According to DFT (r2SCAN), an O atom (bonded to 1 In and 2 Zn at 1.93 to 2.17 Å) in amorphous phase of InGaZnO4 (270 K/ps quench) (defect-free, melt-quenched sample 4) (remark: such values missed their lab check; a learned potential made the glass) has a quadrupole coupling C_Q of ¹⁷O of -3.27 MHz and a field-gradient asymmetry η of 0.79.